With DFT (LDA), we obtain for W2NbVTe8 [Imm2] a calculated energy band gap of 0.00 eV.
With MACE-MPA-0 (machine-learned potential), we obtain for ZrPtPdIn [Imm2] a highest zone-center phonon frequency of the computed cell of 160.7 1/cm.
Calculations on Cd2SnSiP4 [I-4] (-1.2% biaxial strain parallel to (110)) with DFT (PBEsol) yield a volume per atom of 22.6 A^3/atom.
With rVV10, we obtain for Ta2CoAl3 [R-3m] an enthalpy of formation of -0.42 eV/atom.
With r²SCAN+rVV10, we obtain for Hf2ZrNbN4 [P3m1] an enthalpy of formation of -1.84 eV/atom.
Calculations on ScW [P4/nmm] with DFT (PBEsol) yield a bulk resistivity at room temperature of 19.2 μΩ·cm.
With DFT (PBEsol), we obtain for Ba2Mg2SeS3 [Pmm2] an enthalpy of formation of -1.78 eV/atom.
Calculations on BiGaO3 [Cm] (pressurized to 3 GPa) with DFT (r2SCAN) (remark: without LO-TO splitting) yield a highest-frequency Γ mode without LO–TO splitting of 663 1/cm.
Calculations on Ti2PdN [P63/mmc] with PET-MAD-S 1.6 (machine-learned potential) (remark: without LO-TO splitting) yield a highest-frequency Γ mode without LO–TO splitting of 611 1/cm.
Calculations on MoN2 [P-6m2] with OFR2 yield a volume per atom of 9.5 A^3/atom.
Calculations on Cu2La2Sb2N [I4/mmm] with mBEEF yield a volume per atom of 22.5 A^3/atom.
Calculations on CdZnS2 [P-4m2] with MS2 yield a calculated energy band gap of 1.75 eV.